Hf-substituted perovskite CaTiO3 (6 Hf on Ti sites per 8 formula units), space group P1, single quasi-random configuration, relaxed stress-free cell, referred to pseudocubic axes a ≤ b ≤ c / PBEsol on r²SCAN+rVV10 geometries (remark: not checked against measurements) / mean Born effective charge of Ca along a: 2.37 e / mean Born effective charge of Ca along b: 2.44 e / mean Born effective charge of Ca along c: 2.47 e / mean Born effective charge of Hf along a: 5.77 e / mean Born effective charge of Hf along b: 5.85 e / mean Born effective charge of Hf along c: 5.64 e